formula	case	method	remark	result
HfSiO4 in non-crystalline form	one Ar atom, one amorphous cell, at its Hf3Si4O7 ring bottleneck, nearest atom 1.53 Å from the center in the gas-free matrix, minimum penetrant–matrix distance Ar–O 2.58 Å	transition-state theory on r2SCAN+rVV10	not checked against measurements; a learned potential made the glass; uncertain by an order of magnitude or more; a real film may be far more permeable	log10 of the permeability in mol/(m s Pa) (that cell's, dilute gas, 25 °C) -50.8; log10 of the permeability in mol/(m s Pa) (that cell's, dilute gas, 200 °C) -37.3; log10 of the permeability in mol/(m s Pa) (that cell's, dilute gas, 400 °C) -30.4; log10 of the permeability in mol/(m s Pa) (that cell's, dilute gas, 900 °C) -23.4
low-density amorphous SiO2	one CH4 molecule	transition-state theory on r2SCAN+rVV10	not checked against measurements; the glass is a bond-switching model; uncertain by an order of magnitude or more; a real film may be far more permeable	log10 of the permeability in mol/(m s Pa) (dilute gas, 25 °C, median over 5 cells) -17.1; log10 of the permeability in mol/(m s Pa) (dilute gas, 200 °C, median over 5 cells) -16.0; log10 of the permeability in mol/(m s Pa) (dilute gas, 400 °C, median over 5 cells) -15.4; log10 of the permeability in mol/(m s Pa) (dilute gas, 900 °C, median over 5 cells) -14.6
Si40O40N18C10H14 model of amorphous SiOCN with 11 at.% hydrogen	one He atom, at the bottleneck of one simulation cell, in a ring of 9 Si, 1 C, 3 N and 5 O atoms, centered 2.14 Å from the nearest atom of the unperturbed glass, shortest contact He–H 2.19 Å	transition-state theory on r2SCAN+rVV10	not checked against measurements; the glass is a bond-switching model; uncertain by an order of magnitude or more; a real film may be far more permeable	log10 of the permeability in mol/(m s Pa) (that cell's, dilute gas, 25 °C) -18.2; log10 of the permeability in mol/(m s Pa) (that cell's, dilute gas, 200 °C) -16.2; log10 of the permeability in mol/(m s Pa) (that cell's, dilute gas, 400 °C) -15.2
carbon-doped oxide (SiCOH) with two CH3 for every three Si (amorphous Si27C18O45H54 model)	one CO2 molecule, at the bottleneck of one simulation cell, centered 1.99 Å from the nearest atom of the unperturbed glass, shortest guest–host contact O···H 2.29 Å	transition-state theory on r2SCAN+rVV10	not checked against measurements; the glass is a bond-switching model; one of the path's saddles is unconfirmed, so the barrier may be too low; a lower path may be missing; uncertain by an order of magnitude or more; a real film may be far more permeable	log10 of the permeability in mol/(m s Pa) (that cell's, dilute gas, 25 °C) -15.4; log10 of the permeability in mol/(m s Pa) (that cell's, dilute gas, 200 °C) -15.2; log10 of the permeability in mol/(m s Pa) (that cell's, dilute gas, 400 °C) -15.1
Si4O5N2 in non-crystalline form	one HF molecule	transition-state theory on PBE0-D3(BJ) on r2SCAN+rVV10 geometries	not checked against measurements; a learned potential made the glass; for the intact gas, which may also react with the glass; uncertain by an order of magnitude or more; a real film may be far more permeable; in some cells the gas reacts beyond the saddle, or one of the path's saddles is unconfirmed, so the barrier may be too low, or the top is approximate, as no saddle converged	log10 of the permeability in mol/(m s Pa) (dilute gas, 200 °C, median over 5 cells) -22.0; log10 of the permeability in mol/(m s Pa) (dilute gas, 400 °C, median over 5 cells) -19.9; log10 of the permeability in mol/(m s Pa) (dilute gas, 900 °C, median over 5 cells) -17.7
amorphous Si36N22C28H54 (SiCN:H, [H] = 39 at.%)	one N2 molecule	transition-state theory on r2SCAN on r2SCAN+rVV10 geometries	not checked against measurements; the glass is a bond-switching model; uncertain by an order of magnitude or more; a real film may be far more permeable; in some cells the top is approximate, as no saddle converged, or a lower path may be missing	log10 of the permeability in mol/(m s Pa) (dilute gas, 25 °C, median over 5 cells) -27.6; log10 of the permeability in mol/(m s Pa) (dilute gas, 200 °C, median over 5 cells) -22.9; log10 of the permeability in mol/(m s Pa) (dilute gas, 400 °C, median over 5 cells) -20.5
phosphosilicate glass (PSG) with P:Si = 1:8 (Si32P4O74 model)	one HCl molecule	transition-state theory on r2SCAN+rVV10	not checked against measurements; the glass is a bond-switching model; for the intact gas, which may also react with the glass; uncertain by an order of magnitude or more; a real film may be far more permeable; in some cells a lower path may be missing	log10 of the permeability in mol/(m s Pa) (dilute gas, 200 °C, median over 5 cells) -27.2; log10 of the permeability in mol/(m s Pa) (dilute gas, 400 °C, median over 5 cells) -23.5; log10 of the permeability in mol/(m s Pa) (dilute gas, 900 °C, median over 5 cells) -19.7
Si28B24N54C8H10 model of amorphous SiBCN with 8 at.% hydrogen	one CH4 molecule	transition-state theory on PBE0-D3(BJ) on r2SCAN+rVV10 geometries	not checked against measurements; the glass is a bond-switching model; for the intact gas, which may also react with the glass; uncertain by an order of magnitude or more; a real film may be far more permeable	log10 of the permeability in mol/(m s Pa) (dilute gas, 200 °C, median over 5 cells) -35.8; log10 of the permeability in mol/(m s Pa) (dilute gas, 400 °C, median over 5 cells) -29.8